Simulation summary

## bixbyite In2O3 in Ia-3, Ru on In's site, on the 8a site with 6 O neighbours at a mean 2.18 Å
r2SCAN with HSE06 band edges results
remark: such peaks were too low in GaN
photoluminescence peak energy for radiative recombination of a valence-band hole with the defect in charge state +1: 1.14 eV

## cubic Sc2O3 in Ia-3, Ti on Sc's site, on the 8a site with 6 O neighbours at a mean 2.12 Å
r2SCAN with HSE06 band edges results
remark: such peaks were too low in GaN; this method missed its lab check on levels
photoluminescence peak energy for radiative recombination of a valence-band hole with the defect in charge state 0: 3.03 eV

## ferroelectric orthorhombic hafnium(IV) oxide, Ti_i defect
r2SCAN with HSE06 band edges results
remark: a lower state may be missing; such peaks were too low in GaN
photoluminescence peak energy for radiative recombination of a valence-band hole with the defect in charge state +2: 2.00 eV

## hexagonal gallium mononitride, Ir_Ga defect
r2SCAN with HSE06 band edges results
remark: such peaks were too low in GaN
photoluminescence peak energy for radiative recombination of a conduction-band electron with the defect in charge state +2: 1.23 eV

## indium aluminum nitride InAl7N8 in Cm, no. 8, C_In defect, an ordered alloy
r2SCAN with HSE06 band edges results
remark: a charge may not be stable; such peaks were too low in GaN; this method missed its lab check on levels
photoluminescence peak energy for radiative recombination of a valence-band hole with the defect in charge state 0: 2.57 eV

## B-Ta2O5 in C2/c, interstitial Na
r2SCAN with HSE06 band edges results
remark: a lower state may be missing; such peaks were too low in GaN
photoluminescence peak energy for radiative recombination of a valence-band hole with the defect in charge state 0: 3.30 eV

## rutile TiO2 in P42/mnm, interstitial P
r2SCAN with HSE06 band edges + a polaron self-interaction correction results
remark: a lower state may be missing; an unsure finite-size correction; such peaks were too low in GaN
photoluminescence peak energy for radiative recombination of a valence-band hole with the defect in charge state +4: 2.47 eV

## hafnium zirconate in P-1, no. 2, Al_i defect, an ordered alloy
r2SCAN with HSE06 band edges results
remark: a lower state may be missing; such peaks were too low in GaN
photoluminescence peak energy for radiative recombination of a valence-band hole with the defect in charge state +1: 2.68 eV